Computed values

According to r2SCAN meta-GGA, the (001) facet of orthorhombic Al1 C2 Zr4 (space group Cmcm) (terminated by half a plane of ZrAl, with Zr beneath) has a perpendicular relaxation of the outermost aluminum atoms away from the slab's central plane of -0.63 angstrom and a perpendicular relaxation of the outermost zirconium atoms away from the slab's central plane of -0.44 angstrom.
At the r2SCAN meta-GGA level, the (100) facet of cubic Al1 Rh1 Ru1 Zr1 (space group F$\bar{4}$3m) (terminated by half a plane of RuRh, with ZrAl beneath) shows a perpendicular relaxation of the outermost rhodium atoms away from the slab's central plane of -0.29 angstrom and a perpendicular relaxation of the outermost ruthenium atoms away from the slab's central plane of -0.29 angstrom.
According to r2SCAN meta-GGA, the (010) surface of Cr4AlB6 (space group Cmmm) (ending in half a plane of Al over Cr) has a perpendicular relaxation of the outermost aluminum atoms away from the slab's central plane of -0.05 angstrom.
According to r2SCAN meta-GGA, the (110) surface of CuMg4O5 (space group I4/mmm) (ending in CuMg4O5 over CuMg4O5) has a perpendicular relaxation of the outermost magnesium atoms away from the slab's central plane of -0.03 angstrom, a perpendicular relaxation of the outermost oxygen atoms away from the slab's central plane of 0.02 angstrom and a perpendicular relaxation of the outermost copper atoms away from the slab's central plane of 0.13 angstrom.
According to r2SCAN meta-GGA, the (001) facet of tetragonal ordered Cd$_{0.5}$Zn$_{0.5}$S (space group P$\bar{4}$m2) (terminated by half a plane of Cd, with S beneath) has a perpendicular relaxation of the outermost cadmium atoms away from the slab's central plane of -1.14 angstrom.
At the r2SCAN meta-GGA level, the (101) facet of orthorhombic Ca1 Pt1 Si1 (space group Pnma) (terminated by 2 Ca, with Pt beneath) shows a perpendicular relaxation of the outermost calcium atoms away from the slab's central plane of 0.10 angstrom.
According to r2SCAN meta-GGA, the (001) facet of monoclinic B1 I1 N2 Sr2 (space group P2$_1$/m) (SrNI-terminated, with B beneath) has a perpendicular relaxation of the outermost iodine atoms away from the slab's central plane of -0.03 angstrom, a perpendicular relaxation of the outermost strontium atoms away from the slab's central plane of -0.14 angstrom and a perpendicular relaxation of the outermost nitrogen atoms away from the slab's central plane of -0.19 angstrom.
At the r2SCAN meta-GGA level, the (10$\bar{1}$0) facet of trigonal La1 Ni2 P2 Y1 (space group P$\bar{3}$m1) (terminated by Ni (out of NiP), with P (out of NiP) and LaY beneath) shows a perpendicular relaxation of the outermost nickel atoms away from the slab's central plane of -0.33 angstrom.
According to r2SCAN meta-GGA, the (110) facet of alpha-CdP$_2$ (Cd-terminated, with CdP$_2$ beneath) has a perpendicular relaxation of the outermost cadmium atoms away from the slab's central plane of -0.92 angstrom.
According to r2SCAN meta-GGA, the (001) surface of Mo2N (space group Pbcn) (ending in Mo over N) has a perpendicular relaxation of the outermost molybdenum atoms away from the slab's central plane of -0.27 angstrom.
At the r²SCAN+rVV10 level, the (001) facet of triclinic Ca(H$_2$PO$_4$)$_2$·H$_2$O (space group P$\bar{1}$) (H-terminated, with H and O beneath) shows a perpendicular relaxation of the outermost hydrogen atoms away from the slab's central plane of -0.70 angstrom.
According to r²SCAN+rVV10, the (100) surface of MgHg2S3 (space group Cmc21) (ending in HgS over MgS) has a perpendicular relaxation of the outermost sulfur atoms away from the slab's central plane of 0.11 angstrom and a perpendicular relaxation of the outermost mercury atoms away from the slab's central plane of -0.44 angstrom.
According to r²SCAN+U, the (110) surface of Ba2NbWO6 (space group Fm-3m) (ending in half a plane of O over Ba2NbWO2) has a perpendicular relaxation of the outermost oxygen atoms away from the slab's central plane of -0.26 angstrom.
According to r2SCAN meta-GGA, the (100) surface of LaNiIn4 (space group Cmcm) (ending in LaNiIn4 over LaNiIn4) has a perpendicular relaxation of the outermost lanthanum atoms away from the slab's central plane of -0.05 angstrom and a perpendicular relaxation of the outermost nickel atoms away from the slab's central plane of -0.24 angstrom.
According to r2SCAN meta-GGA, the (100) facet of tetragonal Al2 Ir1 O6 (space group P4$_2$/mnm) (terminated by O (out of 3 O), with 2 O (out of 3 O) and Al$_2$Ir beneath) has a perpendicular relaxation of the outermost oxygen atoms away from the slab's central plane of 0.00 angstrom.
At the r2SCAN meta-GGA level, the (010) facet of orthorhombic Ba1 F3 (space group Pmmn) (F-terminated, with BaF beneath) shows a perpendicular relaxation of the outermost fluorine atoms away from the slab's central plane of -0.02 angstrom.